Computed values

We ran r2SCAN on Sr$_{2}$InRhO$_{6}$ (Fm$\bar{3}$m, cubic) and found that its interband ε$_{2}$ at 3 eV is 1.3 and its interband ε$_{2}$ at 5 eV is 3.8.

When LiHoS2 (R-3m) is calculated with HSE06 (remark: 4f levels left out), the calculated E$_{g}$^dir is 4.01 eV.